Simulation summary

Calculations on Ag1 In1 (space group Pnma, No. 62) with r2SCAN meta-GGA yield a density of 8.848 g/cm³, a mean distance to the nearest neighbour of 2.875 Å, a lattice constant a of 6.242 Å, a lattice constant b of 4.587 Å, a lattice constant c of 5.838 Å and a mean distance from Ag to its 8 nearest neighbours of 2.929 Å.
With OFR2, we obtain for Au2 Mg1 Ta1 (space group P4/mmm, No. 123) a density of states within about 0.4 eV of the Fermi level of 0.538 states/eV per atom.
Calculations on Ba3 Ca4 Si4 Sr1 (space group Pm, No. 6) with r2SCAN meta-GGA yield a mean distance from Si to its 9 nearest neighbours of 3.366 Å.
With DD-r2SCANH, we obtain for N4 O1 S1 Si4 (space group Cm, No. 8) a calculated band gap of 7.1 eV.
Calculations on Ti3V3MoFe (space group R3) (1 + 1 superlattice) with MACE-MPA-0 (machine-learned potential) yield a bulk modulus of 116 GPa.
With PET-OMat-S (machine-learned potential), we obtain for Cu3 Ni3 Rh2 (space group Pmmm, No. 47) (superlattice with 1/1 periodicity) a formation energy of 0.1 eV per atom.
Calculations on Cu3 Ni1 Pd2 Pt2 (space group P4/mmm, No. 123) (superlattice with 2/2 periodicity) with r2SCAN meta-GGA yield a magnetic moment of 0.2 μB per atom.
Calculations on Pd1 Se1 Te1 (space group P-3m1, No. 164) (superlattice with 4/4 periodicity) with r2SCAN+D3(BJ) yield a density of 7.860 g/cm³, a mean distance to the nearest neighbour of 2.612 Å, a lattice constant a of 3.908 Å, a lattice constant c of 20.00 Å, a mean distance from Te to its 3 nearest neighbours of 2.667 Å and a mean distance from Se to its 3 nearest neighbours of 2.569 Å.
With MACE-MPA-0 (machine-learned potential), we obtain for Ir3 Nb2 Ru3 (space group P-3m1, No. 164) (superlattice with 2/2 periodicity) a shear modulus (Hill average) of 135.9 GPa, a Young's modulus (Hill average) of 356.7 GPa, a Poisson's ratio (Hill average) of 0.313, a longitudinal speed of sound in a polycrystal of 5.821 km/s, a transverse speed of sound in a polycrystal of 3.040 km/s and an elastic Debye temperature of 410.1 K.
Calculations on Pt2NiGa (space group I4/mmm) with HSE06 hybrid DFT yield a density of states within about 0.4 eV of the Fermi level of 0.332 states/eV per atom, a spin polarisation near the Fermi level of -50.56 % and a largest spin moment on one atom of 1.218 μB.
Calculations on Ca1 Cu2 La1 Si4 (space group Amm2, No. 38) with r2SCAN+D3(BJ) yield a density of states within about 0.4 eV of the Fermi level of 0.294 states/eV per atom.
With HSE06 hybrid DFT, we obtain for Ni2 Si2 Y1 (space group P4/nmm, No. 129) a calculated band gap of 0.0 eV.
With r2SCAN+D3(BJ), we obtain for 1T-tantalum(IV) selenide (space group P-3m1, No. 164) an elastic constant C33 of 47.86 GPa, an elastic constant C44 of 14.91 GPa and a Poisson's ratio (Hill average) of 0.215.
With PET-OMat-S (machine-learned potential), we obtain for Ca2 Mo1 O8 W1 (space group I-4, No. 82) (superlattice with 1/1 periodicity) a bulk modulus of 73 GPa.
With PET-OMat-S (machine-learned potential), we obtain for Cu1 Ni1 Rh4 W2 (space group P4/mmm, No. 123) (superlattice with 1/1 periodicity) a shear modulus (Hill average) of 114.9 GPa, a Young's modulus (Hill average) of 300.4 GPa, a Poisson's ratio (Hill average) of 0.307, a longitudinal speed of sound in a polycrystal of 5.516 km/s, a transverse speed of sound in a polycrystal of 2.911 km/s and an elastic Debye temperature of 404.0 K.
Calculations on MgSiN2 (space group Cm) with HSE06 hybrid DFT yield a volume of 11 Å³ per atom.
Calculations on Pt3 Ta1 (space group P-6m2, No. 187) with mBEEF yield a density of states within about 0.4 eV of the Fermi level of 0.686 states/eV per atom.
Calculations on Al1 Cr4 Ga1 (space group P4/nmm, No. 129) (superlattice with 2/2 periodicity) with r2SCAN meta-GGA yield a density of states within about 0.4 eV of the Fermi level of 0.714 states/eV per atom, a shear modulus (Hill average) of 114.0 GPa, a Poisson's ratio (Hill average) of 0.265, a longitudinal speed of sound in a polycrystal of 7.211 km/s, a transverse speed of sound in a polycrystal of 4.076 km/s and an elastic Debye temperature of 584.8 K.
With r2SCAN+D3(BJ), we obtain for Bi2 Cl1 I1 Se2 (space group P3m1, No. 156) (superlattice with 1/1 periodicity) an electron effective mass of 0.37 electron masses.
Calculations on Ag1 Hf4 Hg1 N2 (space group P-3m1, No. 164) (superlattice with 2/2 periodicity) with HSE06 hybrid DFT yield a calculated band gap of 0.0 eV.
Calculations on Ga1 O1 Ti2 (space group P63/mmc, No. 194) with r2SCAN meta-GGA yield a density of 5.932 g/cm³, a mean distance to the nearest neighbour of 2.282 Å, a lattice constant a of 2.905 Å, a lattice constant c of 13.90 Å and a mean distance from Ga to its 12 nearest neighbours of 2.820 Å.
With PET-OMat-S (machine-learned potential), we obtain for Co3 Fe3 Ni2 (space group P2/m, No. 10) (superlattice with 1/1 periodicity) a formation energy of 0.0 eV per atom.
Calculations on Al1 Hf1 N1 Zr2 (space group Cmcm, No. 63) with DFT (PBEsol) yield a volume of 17 Å³ per atom.
With DFT (PBEsol), we obtain for Al1 Co4 Ge1 Mn2 (space group P4/mmm, No. 123) (superlattice with 1/1 periodicity) a magnetic moment of 1.1 μB per atom.